When a silicon–hydrogen defect pair (Si_C–H_i) in diamond (carbon) is calculated with HSE06 hybrid DFT (remark: Si_C–H_i(0) is lower with its parts further apart), the net spin magnetic moment m_s at defect charge 0 is 1 μB.
When NbRuSb half-Heusler(100) surface (terminated by half a plane of Ru over NbSb, from the bulk band edges) is calculated with HSE06 hybrid DFT, the ionization potential is 4.4 eV.
When a silver monovacancy in AgGeSiP3 [Cm] (at the allowed chemical potentials that minimize its formation energy) is calculated with r2SCAN with HSE06 band edges, the formation energy at the VBM for charge state +1 is 1.08 eV, the formation energy at the VBM for charge state 0 is 0.45 eV and the formation energy at the VBM for charge state -1 is 0.49 eV.
We ran r2SCAN meta-GGA on In3GaP4(110) surface [P-43m] (terminated by P over 2 In, from the bulk band edges) and found that its ionization potential is 5.3 eV.
When a tellurium monovacancy in MgCd2ZnTe4 [I-4] is calculated with r2SCAN+rVV10 with HSE06 band edges, the transition level (2+/0) above E_v is 0.83 eV, the transition level (2+/0) below E_c is 1.31 eV, the transition level (0/2−) above E_v is 1.93 eV and the transition level (0/2−) below E_c is 0.22 eV.
We ran r2SCAN with HSE06 band edges on a magnesium self-interstitial in Mg4P6N12S [I-43m] (remark: further charges may be stable) and found that its zero-phonon line (ZPL) for hole capture at q = +1 is 4.60 eV, its relaxation energy for hole capture in charge state +1 is 1.36 eV, its mean phonon energy ħω for hole capture at q = +1 is 50 meV, its lower bound on the Huang–Rhys factor S for hole capture in charge state +1 is 27.4, its classical hole capture barrier from the configuration coordinate diagram (initial charge +1) is 1.94 eV and its E_em (radiative h⁺ capture, initial charge +1) is 3.24 eV.
We ran RPA+ on HSE06's orbitals on V_Y-mediated Si_Y diffusion in yttrium oxide (Y2O3) (bixbyite, charge state -2) (remark: this method missed its lab check) and found that its migration energy for three-dimensional diffusion is 2.88 eV.
When SrMg11Ag(001) surface [C2/m] (terminated by half a plane of SrMg2 over 2 Mg) is calculated with r2SCAN meta-GGA, the direction-averaged surface stress (tensile positive) is 0.4 N/m.
We ran r2SCAN with HSE06 band edges on a selenium antisite on the sulfur site in CuInSeS [Cc] (at the allowed chemical potentials that minimize its formation energy) and found that its formation energy ΔE_f with the Fermi level at the center of the bandgap is 0.01 eV.
We ran r2SCAN meta-GGA on an isolated Ti impurity in fcc copper (remark: it replaces Cu) and found that its solution enthalpy referenced to the pure solute element is 0.36 eV, its ΔH_sol at saturation is 0.81 eV, its ΔV is 5.3 Å³ per solute atom and its E_bind of the solute with its most strongly bound neighboring vacancy is 0.09 eV.
When a configurationally random alloy of Au(Al0.238Ga0.762)2 [Fm-3m] is calculated with r2SCAN meta-GGA, the formation energy per atom is -0.3 eV atom⁻¹.
We ran r2SCAN+rVV10 with HSE06 band edges on a potassium monovacancy in cubic potassium antimonide (8c site (0.25, 0.25, 0.25), most favorable growth conditions for this defect) (remark: further charges may be stable) and found that its formation energy at the VBM for charge state 0 is 0.12 eV and its formation energy at the VBM for charge state -1 is 0.53 eV.